[PBEsol ΔSCF on HSE06 geometries] Si0.75Ge0.25(001) channel strained to Si with HfO2/SiO2 as gate dielectric, Si atom (bonded to 2 O at 1.61 to 1.89 Å, 1 S at 2.06 Å and 1 Si at 2.35 Å; bonded to the added S; at the Si0.75Ge0.25/SiO2 interface at the channel's upper face) at a Si dangling bond (backed by one Ge, one O and one Si) with added S (charge +1; at the Si0.75Ge0.25/SiO2 interface at the channel's upper face) in a stack (remark: atoms' shifts narrowly missed their lab check; one small model of the interface; the alloy is an ordered stand-in; the defect has rebonded away from its first site; the frozen core made Si's shifts 12% too large in test molecules): Si 2p binding energy minus its average over interior sites of the Si0.75Ge0.25 without the defect = 2.40 eV, initial-state term of the Si 2p XPS chemical shift, measured from the mean peak position within the Si0.75Ge0.25 layer of the defect-free model = 1.96 eV, final-state contribution to the Si 2p binding-energy shift relative to the mean line inside defect-free Si0.75Ge0.25 = 0.44 eV